Formula, Symmetry, System, Theory, Remark, Result, measured
rhombohedral BiLu2O6Sb, R3, -0.5% biaxial strain in the (0001) plane, r2SCAN, -, lowest q = 0 optical phonon frequency ν_opt (minus sign if imaginary) 46.82 cm-1; direction-averaged optical dielectric constant 4.087; long-wavelength refractive index n∞ averaged over polarisation directions 2.022; extraordinary minus ordinary refractive index -0.049, -
orthorhombic Ba2BiP3Zn4, C222, -, HSE06, -, volume per atom 22.6 Å3/atom, -
tetragonal Ag2BScSe4, I-4, -, PBEsol, -, volume per atom 22.4 Å3/atom, -
rhombohedral lutetium(III) selenide (Lu2Se3), R-3c, -, PET-MAD-S 1.6 (machine-learned potential), -, formation enthalpy -2.06 eV/atom, -
tetragonal MoNZr, P4/nmm, at 12 GPa, optB88-vdW, -, volume per atom 13.0 Å3/atom, -
cubic Ir4Pb5Sn3, P-43m, -, optB86b-vdW, -, bulk modulus B0 102 GPa, -
tetragonal Au2TiZn, I4/mmm, on the lattice of TiPd2Zn, r2SCAN, -, resistivity ρ at 300 K 26.2 uOhm cm, -
tetragonal CaIn5Pt, P4/mmm, -, PBEsol, -, density of states N(E) averaged over approximately EF ± 0.2 eV 0.347 states/eV per atom, -
cubic GaNiP, F-43m, -, r2SCAN, -, volume per atom 13.9 Å3/atom, -
monoclinic CFO3Rb2Tl, P2_1/m, -, HSE06, -, highest Γ-point phonon frequency of the simulation cell 1499 cm-1, -
beta-arsenic telluride, R-3m, -, HSE06+D3(BJ), -, calculated min. direct gap 0.254 eV, As2Te3 (C2/m): band gap = 1.0 eV (298 K)
monoclinic K3Lu3S2Se4, C2/m, -, optB88-vdW, doubtful: it includes the strain energy of another functional's geometry, mixing energy relative to KLuSe2 and KLuS2 in the P-3m1 structure 5.045 meV atom⁻¹, -